{"compound": "reaction Ti(CH3)Cl3* → Ti(CH3)Cl2* + Cl* on Al-terminated γ-TiAl(110) precovered with 6.6 C2H5 per nm²", "system": "1.37 nm² of surface per periodic cell", "method": "harmonic transition-state theory on r²SCAN+rVV10//rev-vdW-DF2", "remark": "the same calculation in rev-vdW-DF2 missed its lab check on clean surfaces' barriers; the surface itself rearranges; an adsorbed state may be short-lived; the barrier may be far too high, as the path may not begin at the reactant's lowest pose; the layer rearranges into a higher form than its reference, and a lower one may exist; may include a further rebuilding of the surface; the barrier may be far too high, as the top wasn't joined to the reactant; no saddle, as the path falls straight to the products; the slab's lower magnetic state isn't used; may be too fast, as any rise to the separated fragments isn't counted", "log10 of the forward rate constant in s⁻¹ (200 °C)": -7.4, "log10 of the forward rate constant in s⁻¹ (300 °C)": -4.6, "log10 of the forward rate constant in s⁻¹ (400 °C)": -2.6}
{"compound": "the reaction SiHCl3* → SiHCl2* + Cl* on Si-terminated NbSi2(10-12) precovered with 13.7 Si per nm²", "system": "1.53 nm² cell", "method": "harmonic transition-state theory on optB88-vdW//rev-vdW-DF2", "remark": "the same calculation in rev-vdW-DF2 missed its lab check on clean surfaces' barriers; the layer has a lower arrangement that the search missed", "log10 of the forward rate constant in s⁻¹ (200 °C)": 3.5, "log10 of the forward rate constant in s⁻¹ (300 °C)": 5.1, "log10 of the forward rate constant in s⁻¹ (400 °C)": 6.1, "log10 of the reaction probability per collision from the gas (300 °C)": -6.0}